Simulation summary

We ran optB88-vdW//rev-vdW-DF2 on the reaction CH3CH* + O* → CH3C* + OH* on Ru(10-15) (remark: not checked against measurements) and found that its reaction energy with each species adsorbed separately is -0.07 eV.